DFT results

Within hybrid DFT (HSE06), a C atom (bonded to 1 C at 1.50 Å and 3 Si at 1.92 to 1.98 Å; bonded to the added C; 1.4 Å into the 4H-SiC from the interface) at C on Si's site (charge +1; spin moment 1 μB; 2.3 Å into the 4H-SiC from the interface) in a stack of SiO2 on a 4H-SiC(1-100) substrate (remark: one small model of the interface) is found to have an intrinsic-atomic-orbital (IAO) charge of C (ground state) of -0.77 e.